SevenNet-0 (machine-learned potential) run on LuSc3Ga2Al2O12 (space group R3) finished: V/N = 11 Å³ per atom
DFT (PBEsol) run on TaNbCN (space group P3m1), at 2.5 GPa finished: V/N = 11 Å³ per atom
PET-OMat-S (machine-learned potential) run on Na2HfVO4 (space group P4/mmm) finished: lowest optical phonon frequency at Γ (imaginary shown as negative) = -179.4 cm⁻¹
DFT (PBE) run on In3AlSb3As (space group R3m) finished: Hill shear modulus = 21.49 GPa, modulus of elasticity (Hill average) = 55.05 GPa, stiffness matrix element C11 = 74.55 GPa, stiffness matrix element C12 = 27.83 GPa, stiffness matrix element C13 = 23.20 GPa, stiffness matrix element C33 = 79.40 GPa
DFT (PBE) run on barium selenide (space group Fm-3m), on the lattice of BaTe finished: computed band gap = 2.2 eV; vs expt.: unstrained BaSe (cubic): band gap = 3.6 eV (70 K, direct)
r2SCAN meta-GGA run on WVTe4, two-dimensional crystal finished: density of states within about 0.2 eV of the Fermi energy = 0.280 states/eV per atom, near-EF spin polarization = -58.68 %, average two-dimensional elastic modulus E2D = 67.20 N/m, maximum atom-resolved spin moment = 1.269 μB
RPBE run on SnSi3O8 (space group C2) (remark: doubtful: it includes the strain energy of another functional's geometry) finished: enthalpy of formation = -2.3 eV atom⁻¹
rev-vdW-DF2 run on CuBrCl (space group Imm2) finished: net magnetization = 0.2 μB/atom